Computed values

* rutile SnO2 [P42/mnm], In on Sn's site next to In on Sn's site, charge 0, spin 1, about Cs symmetry, nucleus: Sn with 6 O at 2.01 to 2.13 Å, 2.13 Å from the atom with the most spin: HSE06 (remark: the isotropic part lacks core polarization) principal ¹¹⁹Sn hyperfine value (smallest in size) 69.9 MHz, principal ¹¹⁹Sn hyperfine value (middle in size) 73.4 MHz, principal ¹¹⁹Sn hyperfine value (largest in size) 81.3 MHz